Q: What does PBEsol on HSE06 geometries give for a Sn–Y defect pair (Sn_{Hf}–Y_{Hf}) in monoclinic HfO₂ (space group P2₁/c, No. 14) (charge 0, spin 1/2, about C1 symmetry, nucleus: Hf with 7 O at 2.00 to 2.32 Å, 2.16 Å from the atom with the most spin) (remark: the isotropic part lacks core polarization)?
A: The Hf-177 isotropic HFCC is -14.8 MHz and the ¹⁷⁷Hf anisotropic hyperfine parameter b (A∥ = a + 2b) is 1.37 MHz.